Compound  Symmetry  Case  Theory  Result
rhombohedral Al₂Hf₅C₃  R3̄m  point defect N_C (site 2 of 2), 1-in-9 replacement  PBE  lattice parameter a 3.278 Å; length of lattice vector c 50.88 Å; mean dopant-site bond length (CN = 6) 2.262 Å; relative change in volume per atom -0.826 %
tetragonal Pb₄AuRh  I422  -  PBEsol  lattice parameter a 6.955 Å; length of lattice vector c 5.770 Å; theoretical density 13.43 g cm⁻³; mean nearest-neighbor separation 2.950 Å; min. internuclear distance 2.885 Å
triclinic Ti₂ZrHfSi₄  P1̄  point defect Ge_Si (next to 1 Hf, 2 Si, 4 Ti and 2 Zr), 1-in-16 replacement  r2SCAN  lattice parameter a 5.152 Å; cell parameter along the b axis 6.769 Å; length of lattice vector c 7.419 Å; mean dopant-site bond length (CN = 9) 2.682 Å; relative change in volume per atom 0.436 %
Li4Cl3Br  R-3m  -  PBE  lattice parameter a 3.706 Å; length of lattice vector c 36.26 Å; theoretical density 2.472 g cm⁻³; mean nearest-neighbor separation 2.607 Å; average distance between Br and its 6 nearest neighbours 2.692 Å